Simulation summary

Calculations on the point defect Ni_Sn in RhSn₂ [I4/mcm] (1 in 16) with HSE06 (remark: doubtful: it includes the strain energy of another functional's geometry) yield an energy of substitution of 1.3 eV.

With SevenNet-0 (machine-learned potential), we obtain for the point defect Bi_Hf in barium hafnium sulfide [Cmmm] (1 in 6) an energy of substitution of 4.5 eV.

Calculations on the point defect Au_Hg in HgZn₂S₂Se [P3m1] (1 in 4) with r²SCAN+D3(BJ)-ATM yield an energy of substitution of 1.2 eV.

Calculations on P substituting for Se (site 1 of 3) in Cd4Se3Te [Pc] (1 in 12) with HSE06 (remark: doubtful: it includes the strain energy of another functional's geometry) yield an energy of substitution of 2.6 eV.

Calculations on In substituting for Nb in a sheet of NbOBr2 (1 in 8) with r²SCAN+SOC (remark: doubtful: it includes the strain energy of another functional's geometry) yield an energy of substitution of 2.7 eV.

Calculations on the point defect Cl_S (next to 2 Cu and 1 V) in RbCu₂VS₄ [Ama2] (1 in 16) with MACE-MPA-0 (machine-learned potential) yield an energy of substitution of -0.2 eV.

Calculations on the point defect Hf_Sc in Sc₂NbSi₂ [P4/mbm] (1 in 12) with r²SCAN+SOC (remark: doubtful: it includes the strain energy of another functional's geometry) yield an energy of substitution of -0.4 eV.

With OFR2, we obtain for the point defect Ag_Zn in Ba₃Au₂Zn₂P₄ [P3̄m1] (1 in 8) (remark: doubtful: it includes the strain energy of another functional's geometry) an energy of substitution of 0.3 eV.

Calculations on Rh substituting for Au in Au3Cu [Pm-3m] (1 in 24) with PBEsol (remark: doubtful) yield an energy of substitution of 0.1 eV.

With HSE06, we obtain for Br substituting for As in wurtzite GaAs [P63mc] (1 in 24) (remark: doubtful: it includes the strain energy of another functional's geometry) an energy of substitution of 2.6 eV.

Calculations on Br substituting for Te in Ge2SeTe [R3m] (1 in 7) with SCAN (remark: doubtful: it includes the strain energy of another functional's geometry) yield an energy of substitution of 0.2 eV.

With r2SCAN, we obtain for the point defect Nb_Ti in TiPdSi [Pnma] (1 in 8) an energy of substitution of 0.5 eV.

Calculations on the point defect Ta_Cu in Cu₃Sn [P6₃/mmc] (1 in 18) with WC (remark: doubtful: it includes the strain energy of another functional's geometry) yield an energy of substitution of 1.2 eV.

Calculations on Cr substituting for Cd in CdIn2O4 [I41/amd] (1 in 4) with r²SCAN+rVV10 (remark: doubtful: the run may have ended in a false, metastable or unconverged electronic or spin state) yield an energy of substitution of 0.1 eV.

With HSE06, we obtain for the point defect Hf_Sr in Sr₂CaInN [P4/mmm] (1 in 12) an energy of substitution of -1.6 eV.

With MS0, we obtain for the point defect Al_C (site 1 of 2) in graphite (carbon) [P6₃/mmc] (1 in 48) (remark: doubtful: it includes the strain energy of another functional's geometry) an energy of substitution of 7.3 eV.

With PET-OMat-S (machine-learned potential), we obtain for the point defect Pb_Ga in UGa₃ [Pm3̄m] (1 in 24) an energy of substitution of 0.8 eV.

With HSE06, we obtain for Sb substituting for Ge (next to 1 S and 2 Se) in Ge7S3SeTe3 [P1] (1 in 14) (remark: doubtful: it includes the strain energy of another functional's geometry) an energy of substitution of 0.3 eV.

Calculations on the point defect Fe_Ni in Co₆PtNi₂Al₃ [P1̄] (1 in 4) with HSE06 (remark: doubtful: it includes the strain energy of another functional's geometry) yield an energy of substitution of -0.9 eV.

With optB88-vdW, we obtain for the point defect Sn_Ga in Sr₃Ir₄Ga₄ [I4̄2m] (1 in 12) (remark: doubtful: it includes the strain energy of another functional's geometry) an energy of substitution of 0.6 eV.

With HSE06, we obtain for the point defect Sb_Ge (site 3 of 5) in SnGe₁₁ [P31m] (1 in 66) (remark: doubtful) an energy of substitution of 0.6 eV.

With r²SCAN+rVV10+SOC, we obtain for Cd substituting for Cu in stannite Cu2HgGeS4 [I-42m] (1 in 8) (remark: doubtful: it includes the strain energy of another functional's geometry) an energy of substitution of 0.5 eV.

With PET-MAD-S 1.6 (machine-learned potential), we obtain for Sc substituting for Hf (site 2 of 4) in Hf7C3 [R-3m] (1 in 28) an energy of substitution of 0.7 eV.

Calculations on Fe substituting for V in Y2V2O7 [Fd-3m] (1 in 8) with r2SCAN yield an energy of substitution of 3.1 eV.